Calculated properties

At the DD-PBE0 on HSE06 geometries level, a B–C defect pair (B_Si–C_i) in diamond cubic silicon (space group Fd-3m) (charge state 0, total spin 1/2, approximate point group C2v) shows a total net spin on boron atoms of 0.01 electrons, a total net spin on carbon atoms of 0.50 electrons and a total net spin on silicon atoms of 0.49 electrons.
According to DD-PBE0 on HSE06 geometries, a B–vacancy defect pair (BSi–VC) in 4H-silicon carbide (4H crystal, complex on hexagonal (h) carbon and cubic (k) silicon sites, Q = 0, electron spin 1/2, roughly Cs geometry) has a total net spin on boron atoms of 0.00 electrons, a total net spin on carbon atoms of 0.26 electrons and a total net spin on silicon atoms of 0.73 electrons.